DFT results

## Cs2S2O8 in P21/c
DFT-r2SCAN results
electron density of states mass: 19 m_e
effective density of conduction states at 300 K: 2.1e+21 per cm³
distance to the next conduction band: 0.00 eV
hole density of states mass: 28 m_e
effective density of valence states at 300 K: 3.6e+21 per cm³
distance to the next valence band: 0.00 eV

## C₁₀H₁₆N₂O₄ in P2₁
r²SCAN+rVV10 results
electron density of states mass: 5.3 m_e
effective density of conduction states at 300 K: 3.1e+20 per cm³
distance to the next conduction band: 0.03 eV
hole mass: 5.8 m_e
hole density of states mass: 4.5 m_e
effective density of valence states at 300 K: 2.4e+20 per cm³

## LuSeF in Pnma
DFT-r2SCAN results
electron density of states mass: 4.8 m_e
effective density of conduction states at 300 K: 2.7e+20 per cm³
distance to the next conduction band: 0.00 eV
hole mass: 0.72 m_e
hole density of states mass: 0.95 m_e
effective density of valence states at 300 K: 2.3e+19 per cm³

## Ce₂N₂S in P-3m1
DFT-r2SCAN results
electron density of states mass: 5.1 m_e
effective density of conduction states at 300 K: 2.9e+20 per cm³
distance to the next conduction band: 0.17 eV
hole mass: 1.4 m_e
hole density of states mass: 4.0 m_e
effective density of valence states at 300 K: 2e+20 per cm³

## NaAgGeF6 in P-31c
DFT-r2SCAN results
electron density of states mass: 0.56 m_e
effective density of conduction states at 300 K: 1.1e+19 per cm³
distance to the next conduction band: 1.58 eV
hole mass: 7.0 m_e
hole density of states mass: 22 m_e
effective density of valence states at 300 K: 2.6e+21 per cm³

## Zr₃VF₁₅ in R-3c
r²SCAN+U results
electron density of states mass: 13 m_e
effective density of conduction states at 300 K: 1.1e+21 per cm³
distance to the next conduction band of its spin: 0.00 eV
distance to the conduction bottom of the other spin: 1.11 eV
hole mass: 48 m_e
hole density of states mass: 22 m_e

## perovskite TmVO₃
r²SCAN+U results
electron density of states mass: 12 m_e
effective density of conduction states at 300 K: 1.1e+21 per cm³
distance to the next conduction band of its spin: 0.00 eV
hole mass: 5.9 m_e
hole density of states mass: 13 m_e
effective density of valence states at 300 K: 1.2e+21 per cm³

## NaTlCaCl₆ in P-31c
r²SCAN+rVV10 results
electron density of states mass: 1.3 m_e
effective density of conduction states at 300 K: 3.6e+19 per cm³
distance to the next conduction band: 0.09 eV
hole mass: 5.3 m_e
hole density of states mass: 9.7 m_e
effective density of valence states at 300 K: 7.6e+20 per cm³

## Ag₂HfS₃ in Cmce
DFT-r2SCAN results
electron density of states mass: 1.8 m_e
effective density of conduction states at 300 K: 6.2e+19 per cm³
distance to the next conduction band: 0.00 eV
hole mass: 0.60 m_e
hole density of states mass: 0.86 m_e
effective density of valence states at 300 K: 2e+19 per cm³

## Rb₃Cu₃P₂ in R-3m
r²SCAN+rVV10 results
electron density of states mass: 0.98 m_e
effective density of conduction states at 300 K: 2.4e+19 per cm³
distance to the next conduction band: 1.06 eV
hole mass: 1.4 m_e
hole density of states mass: 3.5 m_e
effective density of valence states at 300 K: 1.6e+20 per cm³

## Zn₂PAt in I-42d
r²SCAN+rVV10 results
electron density of states mass: 0.12 m_e
effective density of conduction states at 300 K: 1.1e+18 per cm³
distance to the next conduction band: 0.36 eV
hole mass: 0.56 m_e
hole density of states mass: 1.2 m_e
effective density of valence states at 300 K: 3.2e+19 per cm³

## Pb₈Y₆OF₃₂ in R-3
DFT-r2SCAN results
electron density of states mass: 10 m_e
effective density of conduction states at 300 K: 8.3e+20 per cm³
distance to the next conduction band: 0.00 eV
hole density of states mass: 25 m_e
effective density of valence states at 300 K: 3.1e+21 per cm³
distance to the next valence band: 0.00 eV